Computed values

Al₄Sb₃As (space group P4̄3m, no. 215), substitutional Cr on the Al site, alloy with an ordered atomic arrangement / DD-RSH-CAM / nearest-neighbor Cr-As distance (charge state 0) 2.54 Å / off-center displacement of Cr (charge state 0) 0.21 Å / nearest-neighbor Cr-As distance (charge state -1) 2.57 Å / off-center displacement of Cr (charge state -1) 0.18 Å